{"formula": "CuAgSn2N2O2", "sg": "Pm", "xc": "TASK", "calculated band gap [eV]": 0.61}
{"formula": "CuSi2P3", "sg": "Imm2", "case": "(100) biaxial strain, ε = -1%", "xc": "mBEEF", "calculated band gap [eV]": 0.00}
{"formula": "TiTaWAl", "sg": "P4mm", "xc": "HSE06 hybrid DFT", "calculated band gap [eV]": 0.00}
{"formula": "MgZn2N2", "sg": "P-3m1", "case": "(0001) biaxial strain, ε = +2%", "xc": "HSE06 hybrid DFT", "calculated band gap [eV]": 1.45}
{"formula": "Ba3P2O2Se6", "sg": "P-3m1", "xc": "PBEsol+D3(BJ)", "calculated band gap [eV]": 1.11}
{"formula": "Hg6ZnS2Se5", "sg": "R3m", "xc": "vdW-DF-cx", "calculated band gap [eV]": 0.00}
{"formula": "Cs2TlInTe2", "sg": "Pm", "xc": "PBEsol+D3(BJ)", "calculated band gap [eV]": 1.24}
{"formula": "ScGaAlN3", "sg": "Imm2", "case": "at 7.5 GPa", "xc": "DD-r2SCANH", "calculated band gap [eV]": 3.22}
{"formula": "RuW2AlN4", "sg": "P3m1", "xc": "PBEsol+DMFT", "calculated band gap [eV]": 0.00}
{"formula": "In4S2Te3Se", "sg": "P1", "case": "(010) biaxial strain, ε = -1%", "xc": "SCAN+rVV10", "calculated band gap [eV]": 1.30}
{"formula": "ordered GaP0.8Sb0.2", "sg": "I-4", "case": "at the lattice parameters of In5P4Sb", "xc": "r2SCAN meta-GGA", "remark": "doubtful: the gap is so narrow that the bands may be crossed or inverted", "calculated band gap [eV]": 0.02}
{"formula": "Pb2Ge3C", "sg": "Cm", "case": "at 4 GPa", "xc": "r2SCAN+rVV10+SOC", "calculated band gap [eV]": 0.00}